According to r²SCAN+rVV10, K2HfSe3 (No. 63) has a nearest neighbours (Hf–Se) of 2.44 Å and a nearest neighbours (K–Se) of 3.28 Å. At the r²SCAN+U shifted to the HSE06 gap level, NaSrCrF6 (No. 14) shows a refractive index at 589 nm (at 43° from a) of 1.47, a refractive index at 589 nm (along b) of 1.47 and a refractive index at 589 nm (at 47° from c) of 1.48. According to r²SCAN+rVV10, SrPtSb-type BaPtAs has a states at Fermi level with spin-orbit coupling of 0.68 per eV per atom. According to r²SCAN shifted to the HSE06 gap, alpha-lithium hexafluoroaluminate has a refractive index at long wavelengths of 1.37, an electronic permittivity of 1.88, a refractive index at 589 nm of 1.37, a birefringence at long wavelengths of 0.005, a birefringence at 589 nm of 0.005 and a Abbe number of 140. Experiment gives Li3AlF6 (Pna21) a refractive index of 1.3714.